DFT results

[DFT (r2SCAN)] barium vanadium sulfide [Pm-3m], at 2 GPa (remark: doubtful): net magnetization = 0.2 Bohr magnetons per atom
[DFT (r2SCAN)] Ta3Nb2C5 [Immm]: formation enthalpy = -0.7 eV atom⁻¹
[LDA (VWN)] boron antimonide [P4₂/mnm]: calculated minimum vertical band gap = 0.745 eV
[hybrid DFT (HSE06)] Ta₃MoN₂ [P3m1], -1.5% biaxial strain in the (0001) plane: atomic volume = 13 Å^3/atom